Within HSE12, BaZnSi [P63/mmc] is found to have a near-Fermi-level density of states (DOS, window half-width ≈ 0.2 eV) of 0.106 states/eV per atom.
Within SevenNet-l3i5 (machine-learned potential), Mn3Co4Ge [P4/mmm] (remark: doubtful: it relaxed to a cell whose proportions differ from the given one's by over 8%) is found to have a polycrystalline shear modulus in the Voigt-Reuss-Hill approximation of 61.72 GPa, a Hill-averaged Young's modulus of 162.1 GPa, an elastic stiffness constant C11 of 172.4 GPa, an elastic stiffness constant C12 of 106.3 GPa, an elastic stiffness constant C13 of 152.5 GPa and an elastic stiffness constant C33 of 215.4 GPa.
Mn2Hf3Si4 [C2/m] was studied in r²SCAN, where its D_calc equals 9.264 g/cc, its mean nearest-neighbour distance equals 2.413 angstrom, its lattice parameter a equals 9.642 angstrom, its b-axis length equals 3.982 angstrom, its lattice constant c equals 7.506 angstrom and its lattice angle β of the conventional cell equals 109.5 degrees.
SiSn [P-3m1] (under uniaxial strain of +1% in the [11-20] direction) was studied in HSE (remark: doubtful), where its calculated electronic band gap equals 0.8 eV.
Within r²SCAN, Fe5RuPd4 [Cmmm] is found to have a magnetization M of 1.7 μB per atom.
hexagonal Mn5Ge3 [P63/mcm] (+2.4% biaxial strain in the (0001) plane, other dimensions held) was studied in r²SCAN, where its magnetization M equals 1.9 μB per atom. Experiment gives unstrained Mn5Ge3 (D8_8, P63/mcm) a saturation moment per atom of 1.56 μB (0 K).
Within PET-OMat-S (machine-learned potential), TiMo2Mn [F-43m] is found to have a formation energy from the elements of -0.1 eV per atom.
Within r²SCAN, Cu5Co2Ni5 [C2/m] is found to have a magnetization M of 0.5 μB per atom.
GdCoPbSi2 [Aem2] (pressurized to 10 GPa) was studied in PBEsol+U+SOC, where its magnetization M equals 1.4 μB per atom.
CsRb2Ag3BiSb [R3m] was studied in HSE, where its calculated min. direct gap equals 1.827 eV.
Within PET-MAD-S 1.6 (machine-learned potential), Ge4SeTe3 [Pm] is found to have a formation energy from the elements of -0.1 eV per atom.
Within HSE, In4ZrTe4 [P-1] (+2% strain along the [001] axis, no transverse cell relaxation) is found to have a calculated electronic band gap of 0.0 eV.
NbSiC2 [Pmc21] was studied in RPA@r2SCAN, where its formation energy from the elements equals 0.1 eV per atom.
Within rSCAN, Ca2ZnWO6 [I4/m] (remark: doubtful) is found to have a hole effective mass mh* harmonically averaged over directions of 0.733 m₀.
C22H8S6 [P-1] (pressurized to 1 GPa) was studied in PBEsol+D3(BJ) (remark: doubtful), where its electron effective mass m* equals 7.07 m₀.
BaMnCO3F2 [P63/m] (FM ordering) was studied in TASK, where its magnetization M equals 0.6 μB per atom.